Computed values

crystal & space group & method & E_f [eV/atom] \\
\hline
AlCl3F6 & R-3, No. 148 & vdW-DF3-opt2 & -1.67 \\